Simulation summary

Ga2Al4O9 in P-3c1 by r2SCAN → G 140 GPa, modulus of elasticity in tension 354 GPa
CrTeCl in P3m1 by r2SCAN+rVV10 → G 16 GPa, modulus of elasticity in tension 40 GPa
SrCaCu(PO4)2 in P-1 by r2SCAN+U → G 37 GPa, modulus of elasticity in tension 96 GPa
fcc iridium by r2SCAN → G 240 GPa, modulus of elasticity in tension 594 GPa; vs experimental value: shear modulus 210 GPa (fcc, 298 K, annealed), Young's modulus 517 GPa (fcc, 293 K, static)
Ba4SnS5 in I4 by r2SCAN+rVV10 → G 20 GPa, modulus of elasticity in tension 53 GPa
CaSi7P10 in P1 by r2SCAN → G 32 GPa, modulus of elasticity in tension 79 GPa
Rb2Li2SiO4 in P-1 by r2SCAN → G 26 GPa, modulus of elasticity in tension 67 GPa
BeGeAsP in Cc by r2SCAN+rVV10 → G 65 GPa, modulus of elasticity in tension 155 GPa
GaSiO3 in P2_1 by r2SCAN → G 18 GPa, modulus of elasticity in tension 43 GPa
La12Co5In in Immm by r2SCAN → G 15 GPa, modulus of elasticity in tension 39 GPa
ordered MoTe1.5Se0.5 in P3m1 by r2SCAN+rVV10 → G 31 GPa, modulus of elasticity in tension 75 GPa
KMo3Te3 in P6_3/m by r2SCAN → G 19 GPa, modulus of elasticity in tension 46 GPa
Zr2Cu2Be15 in R-3m by r2SCAN → G 130 GPa, modulus of elasticity in tension 296 GPa
double perovskite Sr2CaMoO6 by r2SCAN → G 63 GPa, modulus of elasticity in tension 163 GPa
Cu3Cr4Te8 in Imm2 by r2SCAN → G 27 GPa, modulus of elasticity in tension 71 GPa
Ni2PdP in Cmcm by r2SCAN → G 68 GPa, modulus of elasticity in tension 182 GPa
ZnBe3Te4 in P-43m by r2SCAN → G 37 GPa, modulus of elasticity in tension 90 GPa
chalcopyrite zinc tin phosphide in I-42d by r2SCAN → G 44 GPa, modulus of elasticity in tension 109 GPa
LaMg2Ni9 in R-3m by r2SCAN → G 65 GPa, modulus of elasticity in tension 169 GPa
Cu2HgSiTe2Se2 in C2 by r2SCAN+rVV10 → G 24 GPa, modulus of elasticity in tension 64.4 GPa
zinc sulfate (ZnSO4) in I-4 by r2SCAN → G 10 GPa, modulus of elasticity in tension 25 GPa
La3Mn2S6Br in P2_1 by r2SCAN → G 26 GPa, modulus of elasticity in tension 65 GPa
ZrTi5N6 in C2/m by r2SCAN → G 182 GPa, modulus of elasticity in tension 450 GPa
Ti2Ge in I4/mcm by r2SCAN → G 100 GPa, modulus of elasticity in tension 242 GPa